{"compound": "MgY8S4 (magnesium yttrium sulfide)", "space_group": "No. 87", "system": "(101) surface plane, thickness t = 11.0 Å", "method": "r²SCAN", "remark": "doubtful: it includes the strain energy of another functional's geometry", "surface energy γ [J m-2]": 1.21}
{"compound": "Zr-Mn-Pt compound ZrMnPt2", "space_group": "No. 139", "system": "(100) surface plane, thickness t = 8.0 Å", "method": "PET-OMat-S (machine-learned potential)", "surface energy γ [J m-2]": 1.67}